1. H2Cu3O2F4 (P21/c): r2SCAN meta-GGA (remark: not the ground state) highest spin moment of any atom 0.759 Bohr magnetons